First-principles data

[r2SCAN+rVV10] Mg2Ca3P8 in C2/m: heat of formation = -0.86 eV per atom
[r2SCAN+rVV10] CaSiS3 in Cmce: heat of formation = -1.44 eV per atom
[r2SCAN+rVV10] Ta2HgLiO6 in R-3: heat of formation = -2.58 eV per atom
[r2SCAN+rVV10] LiNaS in Pnma: heat of formation = -1.41 eV per atom
[DFT (PBEsol)] NiBaS2 in P4/nmm: heat of formation = -1.30 eV per atom
[r2SCAN+rVV10] Sn2Cs2O3 in R3m: heat of formation = -1.61 eV per atom
[r2SCAN+rVV10] CaGe3Te4 in R3m: heat of formation = -0.48 eV per atom
[r2SCAN+rVV10] SnNbSe2 in P-6m2: heat of formation = -0.70 eV per atom